Computed values

formula  case  functional  remark  d(Zn–O) of the new bond in the product [angstrom]
hydroxylated α-Al2O3(0001), with 15.3 bridging OH per nm²  reaction O-ZnEt* + H2O → O-Zn(OH)* + C2H6 (co-reactant's ligand exchange; following O-H* + ZnEt2 → O-ZnEt* + C2H6; the grafted Zn is bonded to one O and two OH of the surface), 1.37 nm² cell  r2SCAN+rVV10  the reference surface relaxed to a lower form  1.79